DFT results

O-covered RuAl(110) at a coverage of 23.9 O atoms/nm², starting from the clean surface, reaction O(g) → O(surface), 1.00 nm² supercell
functional: rev-vdW-DF2//r2SCAN+rVV10
remark: r2SCAN+rVV10 missed its lab check; a rebuilt layer, which a real surface needn't reach; r2SCAN+rVV10's magnetism here may be an artefact
average ΔE of reaction over the coverage range from zero to the present coverage: -6.87 eV

zinc blende boron phosphide (space group F-43m), Ge_P center, net charge -1 per defect, number density 1 x 10^20/cm^3, scattering by free charge carriers excluded
functional: PBEsol (partly with r2SCAN force constants) + T-matrix and Boltzmann transport
remark: the same calculation in r2SCAN missed its lab check on dopants that give free carriers
average rate of phonon scattering by defects at 1.5 THz from bond-stiffness changes alone: 0.0027 ns⁻¹
average rate of phonon scattering by defects at 2 THz from bond-stiffness changes alone: 0.0083 ns⁻¹
average rate of phonon scattering by defects at 3 THz from bond-stiffness changes alone: 0.042 ns⁻¹
average rate of phonon scattering by defects at 4 THz from bond-stiffness changes alone: 0.16 ns⁻¹
average rate of phonon scattering by defects at 6 THz from bond-stiffness changes alone: 3.5 ns⁻¹
average rate of phonon scattering by defects at 8 THz from bond-stiffness changes alone: 20 ns⁻¹

interstitial Bi in amorphous Ti42C17N41, largest interstitial voids as initial sites, relaxed, arithmetic mean over sites
functional: r2SCAN
remark: this method missed its lab check; a learned potential made the glass; the glass settled further at some sites; single hops understate the barrier to diffusion
activation energy of the lowest-barrier elementary jump: 1.96 eV
E_sol at the TS of the minimum-barrier hop (vs. bulk Bi): 3.72 eV

H-covered GaP(001)-2×2, reaction InCl(g) → InCl* (adsorption of a growth species), one H on each dimer, 1.18 nm² cell
functional: r2SCAN+rVV10
remark: its k-points omit Γ, so the gap may be too wide
highest occupied level of the slab (before adsorption, relative to vacuum): -5.05 eV
lowest unoccupied level of the slab (before adsorption, relative to vacuum): -3.16 eV
highest occupied level of the slab (with the molecule adsorbed, relative to vacuum): -4.99 eV
lowest unoccupied level of the slab (with the molecule adsorbed, relative to vacuum): -3.14 eV

the reaction SiCl2F* → SiCl2* + F* on Ni-terminated δ-Ni2Si(100) (axes b < a < c)
functional: rev-vdW-DF2
remark: not checked against measurements
energy change of the surface reaction, each species adsorbed on its own: 0.59 eV

Nb(110) with one Nb atom 2.2 Å below the surface replaced by Ag
functional: BEEF-vdW on rescaled rev-vdW-DF2 geometries
remark: the same calculation in rev-vdW-DF2 missed its lab check on pure metals
ΔE_sub (Ag from Ag(s), Nb to Nb(s)): 1.21 eV
impurity segregation energy, E(this site) − E(same site type 4.6 Å deep): 0.53 eV

reaction Ir(MeCp)(chd)(g) + 63/2 O3(g) → Ir(s) + 12 CO2(g) + 63/2 O2(g) + 15/2 H2O(g), chd: 1,3-cyclohexadiene
functional: CCSD(T) with measured sublimation enthalpies
reaction enthalpy ΔH at T = 298 K: -117.00 eV

near-interface V_O, amorphous HfO2 on 1L WSe2, 2.0 Å into the amorphous HfO2 from interface 1, total charge 0, reaction: the O vacancy + H2 → 2 H on its cations
functional: RPBE
remark: one path at one site in one model; the H2 is bound to the site; a doubtful saddle; no saddle lies above both ends; not checked against measurements
reverse activation energy: 1.49 eV

MoP (space group P-6m2), free-standing 1.2 nm diameter [10-10] nanowire, 44 atoms per repeat, as Mo22P22
functional: PBEsol on rescaled r2SCAN geometries
remark: this method missed its lab check on elements' work functions
workfunction ϕ: 4.41 eV

Si dangling bond back-bonded to two O atoms and one Si atom near the SiO2/Si0.75Ge0.25(110) interface (Si0.75Ge0.25 strained to Si), 1.4 Å into the amorphous SiO2 from interface 1, total charge 0, reaction: Si• + H2 → Si-H + H
functional: RPBE + transition-state theory with a kT/h prefactor
remark: one path at one site in one model; the released atom ends up bonded, not free; the same calculation in HSE06 missed its lab check
log10 of the forward rate constant (s⁻¹) from the ZPE-corrected barrier at 125 °C: 1.1
log10 of the forward rate constant (s⁻¹) from the ZPE-corrected barrier at 400 °C: 6.2
common logarithm of the zero-point-corrected back-reaction rate in s⁻¹ at 125 °C: 1.8
common logarithm of the zero-point-corrected back-reaction rate in s⁻¹ at 400 °C: 6.6

a-HfO2 (6.7 OH/nm²), reaction [C4H9O3P]H* + HfCp(NMe2)3 → [C4H9O3P]Hf(C5H5)(NMe2)2* + HNMe2 (HfCp(NMe2)3 = (cyclopentadienyl)tris(dimethylamido)hafnium) at a full inhibitor layer of butylphosphonic acid (bound by BuPO3H2 + OH* → PC4H10O3* + H2O; 3.3 per nm²), less one molecule per cell,, 10 Pa gas pressure, 1.19 nm² cell
functional: transition-state theory on r2SCAN+rVV10
remark: not checked against measurements; from a constrained structure, not a true saddle; one patch of a glass that a learned potential made; with estimated vibrations
log10 of the forward prefactor in s⁻¹ at 250 °C, with the adsorbed state as the initial state: 8.1
base-10 logarithm of the unimolecular rate constant from the adsorbed state in s⁻¹ at 250 °C: 4.2

F_Si defect 5.1 Å beneath the Si/Ti-terminated (0001) surface of Ti5Si3, F displaced from the lattice site after relaxation
functional: BEEF-vdW on rescaled rev-vdW-DF2 geometries
remark: the same calculation in rev-vdW-DF2 missed its lab check on pure metals; run without spin, though it may be magnetic
reaction energy for substituting F for Si, consuming HF(g) and yielding ½ H2(g) and Si(s): 2.38 eV

rearranged form of bare β-Si3N4(0001), after replacing 5.3 N per nm² by 3 F each, reaction N(surface) + 3 HF(g) → 3 F(surface) + NH3(g), 1.50 nm² cell
functional: RPBE//r2SCAN+rVV10
remark: not checked against measurements; a rebuilt layer, which a real surface needn't reach; its edge-sharing tetrahedra may be unusually reactive
average ΔE of reaction over the coverage range from zero to the present coverage: -4.70 eV
interval-averaged reaction energy (coverage from 4.0/nm² to the current coverage): -2.59 eV

tetragonal P4mm BaTiO3(001) ferroelectric capacitor with Al(001) electrodes under short-circuit boundary conditions, 16 cation planes thick, ending in TiO2 below and BaO above, fcc Al strained to fit the film, abrupt single-domain model, polarized away from the top interface, at the interface that the polarization points toward
functional: r2SCAN+rVV10
remark: not checked against measurements; an electrode reconstructed
distance between the film's outermost cation plane and the first electrode plane: 2.03 angstrom
intralayer buckling of the electrode's 1st layer: 0.01 angstrom
Bader charge summed over the near half of the electrode, per interface area: 6.14 e/nm²
mean Bader charge on the outermost oxygen atoms of the film: -1.47 e
max. height of film O above the film's terminating cation layer: 0.14 angstrom

gas-phase reaction Cu(acac)(thf) → Cu(acac) + THF, acac: acetylacetonato, thf: tetrahydrofuran
functional: a collision-limit estimate on ωB97M(2)//PBE0-D3(BJ)
remark: not checked against measurements
log10 of an upper bound on the high-pressure rate constant in s⁻¹ at 200 °C: 8.0
log10 of an upper bound on the high-pressure rate constant in s⁻¹ at 300 °C: 9.7
log10 of an upper bound on the high-pressure rate constant in s⁻¹ at 400 °C: 11.0

Pca2₁ HfO2 with La on 6.25% and Nb on 6.25% of the cation sites, (001) film, +2% biaxial strain, one Hf28La2Nb2O64 SQS
functional: LDA
remark: not checked against measurements
mean strain-clamped static permittivity, electronic plus ionic: 25.9
static dielectric constant normal to the film at fixed strain: 25.2
orientationally averaged ε_∞: 5.28
static dielectric tensor component ε_11 at fixed strain, with 1 along the long axis a: 22.3
clamped static relative permittivity along b: 30.1
static dielectric tensor component ε_33 at fixed strain, with 3 along the polar axis c: 25.2

the gas-phase dissociative electron attachment e⁻ + RuH2(PF3)3 → RuH(PF3)3 + H⁻
functional: ωB97M-V//ωB97X-D3(BJ)
remark: not checked against measurements
0 K thermochemical limit for the reaction: 2.36 eV

W (space group Im-3m), W vacancy at the 1/2⟨111⟩ edge dislocation, Burgers vector 1/2⟨111⟩, line along ⟨112⟩, glide plane (110), one defect per 7.7 Å of line
functional: PBEsol
remark: the same calculation in r2SCAN missed its lab check
defect–dislocation binding energy, positive for attraction: 2.30 eV

P in place of one Ru atom in the top plane of the stepped Ru(10-15) surface
functional: rev-vdW-DF2
height of the phosphorus atom over the uppermost atoms of the pristine surface: -0.18 angstrom
off-centre displacement of the phosphorus atom: 0.19 angstrom
r(P–nearest Ru): 2.39 angstrom
partial charge on P from Bader analysis: -0.33 e
maximum atomic displacement d_max in the host: 0.07 angstrom

BF3* dissociation to BF2* + F* at the (111) surface of rhodium
functional: optB88-vdW//rev-vdW-DF2
remark: not checked against measurements
energy change of the surface reaction, each species adsorbed on its own: 0.96 eV

AlMe2Cl adsorbed on α-quartz SiO2(0001) with 9.7 geminal silanols per nm², coverage 0.70 per nm², intact
functional: ωB97M-V//r2SCAN+rVV10
remark: the same calculation in r2SCAN+rVV10 missed its lab check; counts from the monomer, though the vapour can be largely dimers
electronic adsorption energy ΔE_ads, exothermic negative: -1.27 eV

Cu2O (space group Pn-3m), Fe on Cu's site, in the growth that favours it most, with chemical potentials relative to the elements of -1.89 eV for Fe and 0 eV for Cu
functional: r2SCAN with HSE06 band edges
remark: not checked against measurements
defect formation energy of the +1 charge state for E_F at the valence band edge: 1.06 eV
defect formation energy of the 0 charge state for E_F at the valence band edge: 2.13 eV
defect formation energy with E_F halfway between the VBM and CBM: 2.07 eV

substitutional La_Hf defect at the (100) 180° domain wall of Pca2_1 HfO2, with the tetragonal pattern reversed and the polar layers in register, charge -1, defect at (0, 0, 0) of the non-polar parent's cell, one defect per 51 Å² of wall
functional: r2SCAN on r2SCAN+rVV10 geometries
remark: not checked against measurements; uncorrected for its images' field, which can attract the wall
E_b to the domain wall (positive if attractive): 0.432 eV
absolute difference in defect energy between the two domains: 0.003 eV

amorphous indium gallium zinc oxide with an atomic ratio of In:Ga:Zn = 4:2:3, O atom (bonded to 3 In and 1 Zn at 2.04 to 2.23 Å), pristine, quenched model 6
functional: LAK on r2SCAN geometries
remark: such values missed their lab check; a learned potential made the glass
¹⁷O NMR quadrupolar coupling parameter C_Q: -1.15 MHz

layered hexagonal (held flat) ZnO with Mg on 16.7% of the cation sites, clamped to the wurtzite phase's (0001) plane at -2% biaxial strain, one quasi-random Zn40Mg8O48 cell
functional: HSE06 on r2SCAN+rVV10 geometries
remark: not checked against measurements
relative energy with respect to the wurtzite film: 363.0 meV per formula unit

theta-alumina, F_i diffusion, path: the lowest for long-range travel along one line, charge -1
functional: r2SCAN
remark: not checked against measurements
barrier height for migration: 0.65 eV
migration volume ΔV_m = ∂E_m/∂P: -2.6 Å^3
∂E_m/∂ε_biax in the (001) plane, tensile strain positive: 45 meV/%
strain derivative of the migration barrier for uniaxial stress along [100] (tensile strain positive): 112 meV/%

H–Si(100)(2×1) with one Si–H bond per dimer atom, band of the antisymmetric C-H stretch of CH3 bonded to N (one mode per cell) at the reacting site after the step Si-H* + Hf(NEtMe)4 → Si-NEtMe* + HfH(NEtMe)3, 1.2 nm² surface cell
functional: r2SCAN+rVV10
remark: not checked against measurements; this method's intensities are noisy on Si and Ge, and weak ones by twofold or more; the product may have lower forms
IR band intensity per simulation cell (electric field along the surface normal): 4.7 km/mol

polar orthorhombic (Pca21) Hf0.5Zr0.5O2 with Ti on 6.25% of the cation sites, (001) film at +2% biaxial strain, one quasi-random Hf15Zr15Ti2O64 cell, uniform polarization reversal with oxygen crossing the cation planes, through Pbcm
functional: LDA
remark: not checked against measurements
ferroelectric switching barrier: 137.1 meV per formula unit
energy of the switched state relative to the initial state, with the dopant sites unchanged: 0.5 meV per formula unit
spontaneous polarisation along c, taken as half the switched charge: 70.8 μC cm⁻²

wurtzite CoO(0001) with 5.7 bridging OH per nm² (a model of native cobalt oxide), reaction C5H7O2* + H2O → Hacac + OH* at a full inhibitor layer of acetylacetone (enol) (bound by Hacac + OH* → C5H7O2* + H2O; 2.8 per nm²), surface cell area 1.40 nm²
functional: HSE06-D3(BJ)//r2SCAN+rVV10
remark: r2SCAN+rVV10 missed its lab check on layers' densities and losses
reaction energy to the adsorbed products, relative to the separated reactants: 0.63 eV
overall reaction energy, separated reactants to separated products: 1.11 eV
ΔE, separated reactants → separated products, annealed surface: 0.95 eV
byproduct desorption energy, E_des: 0.48 eV

HfO2:Mg (Pca2₁, 3.12% cation-site substitution, 1.56% of O sites vacant for charge balance), epitaxially strained to the (001) plane of the polar phase at 0% biaxial strain, in its own lowest-energy orientation, single Hf31MgO63 SQS
functional: HSE06 on r2SCAN+rVV10 geometries
remark: not checked against measurements
energy of the highest filled state with respect to the polar Pca2_1 film's, with the anions as the alignment reference: 0.00 eV
CBM relative to the polar Pca21 film's CBM, anion-aligned: 0.00 eV

BH3* dissociation to BH2* + H* at the (110) surface of molybdenum
functional: harmonic transition-state theory on r2SCAN+rVV10//rev-vdW-DF2
remark: the same calculation in rev-vdW-DF2 missed its lab check on barriers
log10(k_f/s⁻¹) at 200 °C: 10.5
log10(k_f/s⁻¹) at 300 °C: 11.1
log10(k_f/s⁻¹) at 400 °C: 11.5
log10 of the backward rate constant in site⁻¹ s⁻¹ at 300 °C and unit coverages: 7.4
log10 γ at 300 °C, γ = reaction probability per gas-surface collision: 0.0

TiN(100) (clean surface), HfCl4 adsorbed on a full inhibitor layer of ethanol (bound by EtOH → C2H5O* + ½ H2; 6.7 per nm²), less one molecule per cell,, surface cell area 1.78 nm²
functional: transition-state theory on optB88-vdW//r2SCAN+rVV10
remark: not checked against measurements; it binds more strongly between the inhibitors; with estimated vibrations
Arrhenius activation energy E_a,des for desorption of the intact molecule, T = 250 °C: 0.56 eV
log10(k_des/s⁻¹) for molecular desorption at 150 °C: 9.7
log10(k_des/s⁻¹) for molecular desorption at 250 °C: 11.0
log10(k_des/s⁻¹) for molecular desorption at 350 °C: 11.9